Simulation summary

crystal  symmetry  functional  result
CoCs2Cl6  #225  WC  DOS near EF (about ±0.4 eV) 0.942 states/eV per atom; electron spin polarization in an energy window around EF -47.86 %; largest single-site spin moment (m_max) 0.785 Bohr magnetons
HfInPd2  #65  HSE06  DOS near EF (about ±0.4 eV) 0.357 states/eV per atom